ferroelectric o-phase (Pca21) HfO₂ (001) layer between two grounded Ti-terminated TiC (111) contacts, 8 cation planes thick, rock-salt TiC strained to fit the film, abrupt single-domain model, polarization counted from cubic fluorite, planes counted from the interface that the polarization points away from by r2SCAN+rVV10 (remark: not checked against measurements; the film became distorted at an interface) => out-of-plane polar cation-anion offset in cation plane 2 0.26 Å, out-of-plane polar cation-anion offset in cation plane 3 0.27 Å, out-of-plane polar cation-anion offset in cation plane 4 0.27 Å, out-of-plane polar cation-anion offset in cation plane 5 0.27 Å, out-of-plane polar cation-anion offset in cation plane 6 0.27 Å, out-of-plane polar cation-anion offset in cation plane 7 0.18 Å
a shorted capacitor of polar (Pca21) Hf0.5Zr0.5O2 (001) between Ti-ended TiN(111) electrodes, 8 cation planes thick, ordered alloy, rock-salt TiN strained to fit the film, abrupt single-domain model, polarization counted from cubic fluorite, with 1/2 H added for each outermost cation at its top interface, polarized toward the top interface, planes counted from the interface that the polarization points away from by r2SCAN+rVV10 (remark: not checked against measurements) => out-of-plane polar cation-anion offset in cation plane 2 0.30 Å, out-of-plane polar cation-anion offset in cation plane 3 0.30 Å, out-of-plane polar cation-anion offset in cation plane 4 0.31 Å, out-of-plane polar cation-anion offset in cation plane 5 0.31 Å, out-of-plane polar cation-anion offset in cation plane 6 0.31 Å, out-of-plane polar cation-anion offset in cation plane 7 0.31 Å